[TASK] Al6P2AsSb3 [P3m1, #156]: electron effective mass = 0.37 electron masses
[r2SCAN] KLi2SbSe2S2 [Fmm2, #42]: electron effective mass = 0.64 electron masses
[rev-vdW-DF2] Rb2Ag2ThS4 [C2/m, #12]: electron effective mass = 0.41 electron masses
[r2SCAN] Li4BaSb2 [R-3m, #166]: electron effective mass = 0.41 electron masses
[optB88-vdW] RbGeSbBr6 [P312] (remark: doubtful: it relaxed to a cell whose proportions differ from the given one's by over 8%): electron effective mass = 0.61 electron masses
[PBEsol] Mg2GeSiN4 [I-4, #82]: electron effective mass = 0.35 electron masses
[LDA] Sc2Se2Te [Immm, #71]: electron effective mass = 0.56 electron masses
[optB88-vdW] Ag2TeI6 [R-3, #148] (remark: doubtful): electron effective mass = 0.99 electron masses
[PBEsol] CaMg2ZnBi2N6 [P1, #1] (remark: doubtful: the gap is so narrow that the bands may be inverted): electron effective mass = 0.08 electron masses
[HSE06] Sr4CaO5 [I4/m] (remark: doubtful): electron effective mass = 0.52 electron masses
[GAM] In2Al2PSb3 [P-4m2] (remark: doubtful: the gap is so narrow that the bands may be inverted): electron effective mass = 0.03 electron masses
[r2SCAN+D3(BJ)] Al2TeS4 [C2/m]: electron effective mass = 0.43 electron masses